First-principles data

Q: What does HSE06 give for the (11-1) facet of SnC<sub>2</sub>O<sub>4</sub> in C2/c (terminated by SnO over O, from the bulk band edges)?
A: The EA is 2.78 eV.

Task: estimate the r²SCAN result for the (10-10) facet of AlRhO<sub>3</sub> in P6<sub>3</sub>/mmc (terminated by AlO<sub>2</sub> over Rh<sub>2</sub>O<sub>2</sub>, from the bulk band edges).
Answer: EA 3.20 eV

Q: What does r2SCAN+rVV10 give for the (110) facet of ordered CuInTe<sub>1.5</sub>S<sub>0.5</sub> in C2 (terminated by Cu over Te, from the bulk band edges)?
A: The EA is 4.53 eV.

Task: estimate the r2SCAN+rVV10 result for the (010) facet of LiBH<sub>4</sub>·H<sub>2</sub>O in P2<sub>1</sub>/c (terminated by 2 H over O, from the bulk band edges).
Answer: EA 0.59 eV

Q: What does r2SCAN+U give for the (010) facet of BaMn(PO<sub>4</sub>)F<sub>2</sub> in P2<sub>1</sub>/c (terminated by O over Ba, from the bulk band edges)?
A: The EA is 3.48 eV.

Task: estimate the HSE06 result for the (110) facet of α-Zn<sub>3</sub>V<sub>2</sub>O<sub>8</sub> (terminated by O over a half layer of O and ZnVO, from the bulk band edges).
Answer: EA 4.51 eV

Task: estimate the r²SCAN result for the (100) surface of Mg2ZnSeS2 in Cmc21 (ending in S over Mg, from the bulk band edges).
Answer: EA 3.07 eV

Q: What does r²SCAN give for the (111) surface of K2(H6TeO6)(SeO4) in C2/c (ending in KH2 over K, from the bulk band edges)?
A: The EA is 2.21 eV.

Task: estimate the r²SCAN result for the (010) facet of CuSi<sub>2</sub>P<sub>3</sub> in Cc (terminated by CuSiP<sub>2</sub> over Si<sub>2</sub>P<sub>2</sub>, from the bulk band edges).
Answer: EA 4.38 eV

Task: estimate the r²SCAN result for the (010) facet of AgHgPS<sub>4</sub> in Pc (terminated by S over HgS, from the bulk band edges).
Answer: EA 4.24 eV

Task: estimate the HSE06 result for the (10-14) surface of GaAlF6 in R-3 (ending in 2 F over GaAlF2, from the bulk band edges).
Answer: EA 4.98 eV

Task: estimate the HSE06 result for the (111) facet of FeSi-type OsSi (terminated by Os over 3 Si, from the bulk band edges).
Answer: EA 3.80 eV

Q: What does r²SCAN give for the (010) facet of wurtzite-stannite Cu<sub>2</sub>HgSiS<sub>4</sub> (terminated by 2 S over 2 Cu, from the bulk band edges)?
A: The EA is 4.46 eV.

Task: estimate the HSE06 result for the (01-12) facet of CaGeF<sub>6</sub> in R-3 (terminated by F over 2 F, from the bulk band edges).
Answer: EA 2.58 eV

Q: What does HSE06 give for the (11-20) facet of BaSr<sub>2</sub>Y<sub>6</sub>O<sub>12</sub> in P-6 (terminated by a half layer of BaSr<sub>2</sub> over 2 O and O, from the bulk band edges)?
A: The EA is 0.01 eV.

Task: estimate the HSE06 result for the (11-1) facet of Ca<sub>5</sub>Si<sub>2</sub>N<sub>6</sub> in C2/m (terminated by Ca (out of CaN) over N (out of CaN) and Si, from the bulk band edges).
Answer: EA -0.39 eV

Q: What does r²SCAN give for the (21-34) surface of Y3ScO6 in R-3 (ending in YO over YO and O, from the bulk band edges)?
A: The EA is 0.34 eV.

Task: estimate the HSE06 result for the (112) facet of Cu<sub>2</sub>MgSiSe<sub>2</sub>S<sub>2</sub> in Fmm2 (terminated by MgSiSeS over Cu<sub>2</sub>SeS, from the bulk band edges).
Answer: EA 3.57 eV

Q: What does r²SCAN give for the (001) facet of ordered Ga<sub>0.5</sub>Al<sub>0.5</sub>P in I-42d (terminated by a half layer of P over GaAl, from the bulk band edges)?
A: The EA is 3.96 eV.

Task: estimate the r²SCAN result for the (100) facet of PbIn<sub>2</sub>S<sub>4</sub> in Pnma (terminated by Pb over S, from the bulk band edges).
Answer: EA 3.69 eV

Task: estimate the HSE06 result for the (110) facet of ordered Ta<sub>0.5</sub>Nb<sub>0.5</sub>O<sub>2</sub> in C2/m (terminated by O over O and Ta, from the bulk band edges).
Answer: EA 3.08 eV

Task: estimate the HSE06 result for the (001) facet of Y(SeO<sub>3</sub>)F in P2<sub>1</sub>/m (terminated by YF over 2 O, from the bulk band edges).
Answer: EA 1.12 eV

Task: estimate the r²SCAN result for the (01-18) surface of smithsonite (ZnCO3) in R-3c (ending in O over ZnCO, from the bulk band edges).
Answer: EA 2.81 eV

Q: What does HSE06 give for the (110) facet of SnO<sub>2</sub> in Pbcn (terminated by O over Sn, O and O, from the bulk band edges)?
A: The EA is 5.67 eV.
Experiment gives SnO2 (P42/mnm) an electron affinity of 4.8 eV.

Task: estimate the r2SCAN+rVV10 result for the (110) facet of C<sub>10</sub>H<sub>12</sub>Br<sub>4</sub>N<sub>2</sub>Pb in C2/m (terminated by PbBr<sub>2</sub> over 2 H, from the bulk band edges).
Answer: EA 5.18 eV

Q: What does HSE06 give for the (101) facet of ZnCoPdO<sub>4</sub> in Imma (terminated by Zn over 3 O, from the bulk band edges)?
A: The EA is 5.07 eV.

Task: estimate the r²SCAN result for the (21-34) facet of La<sub>6</sub>WO<sub>12</sub> in R-3 (terminated by 2 O over La<sub>6</sub>WO<sub>8</sub>, from the bulk band edges).
Answer: EA 1.50 eV

Task: estimate the r²SCAN result for the (0001) surface of BaTiV2O8 in P-3m1 (ending in half a plane of Ba over O, from the bulk band edges).
Answer: EA 2.98 eV

Q: What does HSE06 give for the (10-10) surface of Sr3MgTa2O9 in P-3m1 (ending in half a plane of SrMgO over 2 O, from the bulk band edges)?
A: The EA is 0.96 eV.

Task: estimate the HSE06 result for the (010) facet of AgS<sub>2</sub>O<sub>6</sub>F<sub>2</sub> in P2<sub>1</sub>/c (terminated by a half layer of F over O, a half layer of O, S, S, O, O, 2 O (out of 3 O), a half layer of F and 2 Ag, from the bulk band edges).
Answer: EA 7.33 eV

Task: estimate the HSE06 result for the (001) facet of CaCO<sub>3</sub> in P-1 (terminated by O over CaC, from the bulk band edges).
Answer: EA 0.97 eV

Task: estimate the r²SCAN result for the (101) surface of AgGaSeS in I212121 (ending in Se over Ga, from the bulk band edges).
Answer: EA 4.66 eV